Compound & Case & Theory & Remark & Energy released per atom when isolated adatoms aggregate into the cluster (positive if exothermic) [eV] & Detachment energy of one atom to an isolated adatom [eV] & Excess energy per atom relative to the bulk metal [eV] & E$_{bind}$ per atom, free-atom reference (positive = stable) [eV] & Fragmentation energy, N → 2 + 2 atoms, both fragments adsorbed [eV] \\
\hline
cluster of 4 Pt atoms on W(110) precovered with 0.5 ML of O at threefold sites in a (2×1) pattern & lowest-energy geometry found, no chemical reaction with the support & r²SCAN+rVV10 & this method missed its lab check; a larger cell may hold a lower, longer shape; rests on an intact structure that is metastable against reacting with the surface & -0.32 & -1.82 & 0.63 & 5.48 & -1.52 \\